Crystal & Space group & System & Method & Strain averaged over the two transverse directions [%] \\
\hline
Ge3Si2C & P3m1 & +3% uniaxial strain along [0001] & r2SCAN & -0.452 \\
tetragonal red lead & - & -1.2% [110] uniaxial strain & r2SCAN & 0.249 \\
Co3Pt4Cu5 & P3m1 & +0.75% uniaxial strain along [11-20] & PBEsol & -0.227 \\
hafnium scandium gallium nitride (Hf₄ScGaN₂) & P6̄m2, no. 187 & +1% [11̄00] uniaxial strain & r2SCAN & -0.235 \\
intermetallic MnFe₃ & R3̄m, no. 166 & +1.2% [0001] uniaxial strain & PBEsol & -0.296 \\
In₃Ga₄BSb₈ & P3m1, no. 156 & -2.4% [112̄0] uniaxial strain & r2SCAN & 0.562 \\
Al5InP2As4 & P3m1 & +2% uniaxial strain along [1-100] & HSE06 & -0.487 \\
Cd6S2SeTe3 & P3m1 & -1% uniaxial strain along [0001] & HSE06 & 0.307 \\
Sr₂Au₂PAs & P6̄m2, no. 187 & -1.2% [112̄0] uniaxial strain & r2SCAN & 0.350 \\
intermetallic MnNi₆Ga & P4/mmm, no. 123 & -2.4% [001] uniaxial strain & PBEsol & 0.971 \\
Be3Hg3SeTe5 & P3m1 & -1% uniaxial strain along [0001] & r2SCAN & 0.306 \\
AlB₄N₅ & I4̄, no. 82 & +3% [001] uniaxial strain & HSE06 & -0.676 \\
Np2Rh2Sn & P4/mbm & +1% uniaxial strain along [001] & PBEsol & -0.406 \\
dichromium boride & I4/mcm, no. 140 & +2% [001] uniaxial strain & r2SCAN & -0.547 \\
sulfur & P3₂21, no. 154 & +1.5% [0001] uniaxial strain & HSE06+D3 & -0.242 \\
silver dicyanamide & Cmcm, no. 63 & +2% [001] uniaxial strain & r2SCAN & -0.753 \\